Calculated properties

When S on N's site next to Zn on Al's site in wurtzite AlN (space group P63mc) (charge +1, spin 1/2, about Cs symmetry, nucleus: Al with 4 N at 1.89 to 1.91 Å, 1.91 Å from the atom with the most spin) is calculated with PBEsol on HSE06 geometries, the e²qQ/h of ²⁷Al is 2.71 MHz and the N↑ − N↓ in the atom's Voronoi cell is 0.000 electrons. When Hf on Al's site next to a vacancy of Al in theta-Al2O3 (space group C2/m) (charge -1, spin 1/2, on the Al site with 4 O at a mean 1.77 Å and the Al site with 6 O at a mean 1.93 Å, about Cs symmetry, nucleus: Al with 6 O at 1.84 to 2.05 Å, 1.89 Å from the atom with the most spin, mean of 2 alike) is calculated with r²SCAN on HSE06 geometries, the e²qQ/h of ²⁷Al is 3.47 MHz and the N↑ − N↓ in the atom's Voronoi cell is -0.006 electrons.